DFT results

B8 baria (+2% biaxial strain in the (10-10) plane) was studied in PET-OMAD-S+D3(BJ) (machine-learned potential), where its strain energy Es equals 6.021 meV/atom and its average in-plane stress (σxx + σyy)/2 (tensile > 0) equals 2.396 GPa.